First-principles data

Ce4Te3S4 (C2/m) by r2SCAN+rVV10 -> shortest Ce–S bond length 2.80 Å, shortest Te–Te distance 2.80 Å, shortest Ce–Te bond length 3.22 Å
ytterbium selenite fluoride (P2_1/c, No. 14) by r2SCAN shifted to the HSE06 gap -> direct absorption onset at α = 1 μm⁻¹ 4.02 eV, calculated E_onset − Eg 0.04 eV, direct absorption onset at α = 10 μm⁻¹ 4.14 eV, α_direct at λ = 589 nm 0.00 per μm, photovoltaic efficiency limit of a 0.5 μm film from direct optical transitions 0.0 %
intermetallic MgCuZn11 (C2/m, No. 12) by r2SCAN (remark: metallic, and in good metals electrons carry most of the heat) -> bulk modulus divided by modulus of rigidity 5.08, speed of longitudinal sound waves 3.99 km s⁻¹, transverse speed of sound 1.57 km s⁻¹, Debye sound velocity vD 1.78 km s⁻¹, Debye temperature 217 K, amorphous limit of the lattice thermal conductivity 0.66 W/m·K
rubidium titanium fluoride Rb5Ti2F12 (P1, No. 1) by r2SCAN+U -> calculated minimum direct band gap 0.41 eV
scandium titanium nickel germanide Sc2TiNi4Ge4 (Immm, No. 71) by r2SCAN -> magnetisation μ0M 0.033 T, spin polarization at EF -1 %
MgCd(NO2)4·2H2O (C2/c) by r2SCAN -> electron effective mass along a direction 7° from the reciprocal axis c* 9.7 m_e, effective electron mass at 7° to the a direction 12 m_e, me*[010] 19 m_e
α-osmium tetraphosphide (P2_1/c, No. 14) by r2SCAN -> n-type DOS effective mass 0.56 m_e, 300 K effective density of conduction-band states NC 1.1e+19 cm^-3, gap to the next-higher conduction band 0.78 eV, mh* 0.65 m_e, valence band DOS mass 2.2 m_e, valence band effective density of states Nv at 300 K 8e+19 cm^-3
lanthanum aluminum silicide La3Al4Si4 (Immm, No. 71) by r2SCAN -> average La Bader charge 1.33 e, average Al Bader charge 1.19 e, average Si Bader charge -2.18 e
cesium manganese selenide Cs2Mn3Se4 (Ibam, No. 72) by r2SCAN+rVV10 -> principal component of the electric field gradient at the cesium site -3.86 ×10²¹ V/m², EFG asymmetry parameter η at the Cs site 0.60, modulus of the cesium nuclear quadrupole coupling e²Qq/h 0.320 MHz, highest Cs NQR frequency 0.066 MHz, principal component of the electric field gradient at the selenium site -6.15 ×10²¹ V/m², EFG asymmetry parameter η at the Se site 0.29
hafnium tantalum boride HfTa2B6 (P6/mmm, No. 191) by r2SCAN -> imaginary part of the interband dielectric function at 3 eV 8.4, imaginary part of the interband dielectric function at 5 eV 10
BaMn2FeSi2O9 (C2, No. 5) by r2SCAN+U shifted to the HSE06 gap -> calculated E_onset − Eg 0.16 eV, direct absorption onset at α = 10 μm⁻¹ 3.44 eV, α_direct at λ = 589 nm 0.00 per μm, photovoltaic efficiency limit of a 0.5 μm film from direct optical transitions 14.6 %
C20H14BrClN2O2 (P-1) by HSE06 -> calculated minimum direct band gap 3.39 eV, calculated fundamental gap including spin–orbit effects 3.35 eV
calcium disilicide (I4_1/amd, No. 141) by r2SCAN -> unscreened Drude plasma frequency ħω_p 4.15 eV, lowest principal unscreened plasma frequency 3.18 eV, lowest plasmon energy ħω_pl 15.11 eV, Q_LSP (−ε′/ε″) at 633 nm 0.31, percentage of solar radiation absorbed by an opaque slab 41 %, visible light transmission (VLT) through a 10 nm film 41 %
Ag5SnSe6 (C2/m) by r2SCAN -> intraband plasma frequency 2.60 eV, RMS Fermi velocity 3.61 ×10⁵ m/s, resistivity–mean free path product (ρλ) 28.0 ×10⁻¹⁶ Ω m², minimum plasma frequency 2.34 eV, highest plasma frequency ωp in any direction 2.86 eV, resistivity scaling figure of merit ρλ for the best axis 24.7 ×10⁻¹⁶ Ω m²
intermetallic Ca2LaCu2 (P4/mbm, No. 127) by r2SCAN -> stiffness matrix element C11 62.3 GPa, stiffness matrix element C12 31.1 GPa, stiffness matrix element C13 27.2 GPa, stiffness matrix element C33 51.1 GPa, stiffness matrix element C44 21.4 GPa, stiffness matrix element C66 18.8 GPa
intermetallic CoIr2 (Cm, No. 8) by r2SCAN -> calculated fundamental gap including spin–orbit effects 0.00 eV